Simulation summary

[harmonic transition-state theory on optB88-vdW//rev-vdW-DF2] reaction MoBr4* → MoBr3* + Br* on Si-terminated tetragonal MoSi2(112) precovered with 6.5 CH3 per nm², surface cell area 1.24 nm² (remark: the same calculation in rev-vdW-DF2 missed its lab check on clean surfaces' barriers; the surface itself rearranges; the layer rearranges into a higher form than its reference, and a lower one may exist; an adsorbed state may be short-lived; the layer has a lower arrangement that the search missed; may include a further rebuilding of the surface; may be too fast, as any rise to the separated fragments isn't counted): log10 of the forward rate constant in s⁻¹ (200 °C) = -0.6, log10 of the forward rate constant in s⁻¹ (300 °C) = 1.3, log10 of the forward rate constant in s⁻¹ (400 °C) = 2.6
[rev-vdW-DF2//r2SCAN+rVV10] initially bare Si(111), with adatoms and rest atoms (2×2), after adsorbing 11.7 I per nm², removal of one surface atom as SiI3(g), 1.53 nm² cell (remark: not checked against measurements; a rebuilt layer, which a real surface needn't reach; an upper bound): removal energy (at the easiest site found, with any ligands taken from the surface) = 1.33 eV
[HSE06 on r2SCAN geometries] amorphous indium gallium zinc oxide with an atomic ratio of In:Ga:Zn = 2:1:1, Ga atom (with a share of the trapped electrons; neighbours O at 1.88, 2.01, 2.02 and 2.04 Å; nearest metal Ga at 2.64 Å; 1.94 Å from the defect) at an O vacancy with one H 2.1 Å away (charge -1; as H on metal; the missing O was bonded to 2 Ga and 1 Zn; the metals nearest to the vacant site are Ga at 1.6 Å, Zn at 1.9 Å, Ga at 1.9 Å, Ga at 2.7 Å and Zn at 3.4 Å) (remark: such values missed their lab check; a learned potential made the glass; it may ionize in a larger cell; metals trap two of the electrons, and in HSE06 such forms are almost never as stable as charge +1): quadrupole coupling C_Q of ⁷¹Ga = 20.6 MHz, field-gradient asymmetry η = 0.82
[PBEsol ΔSCF on r2SCAN+rVV10 geometries] pristine Si0.5Ge0.5(100) with buckled dimers in a p(2×2) arrangement, O atom (bonded to C, and to Si of the surface) of intact adsorbed acetylacetone (enol), surface concentration Γ = 0.82 nm⁻² (remark: not checked against measurements; one random arrangement of the alloy): core-level O 1s binding-energy shift (relative to O bonded to C in gaseous Hacac) = -0.46 eV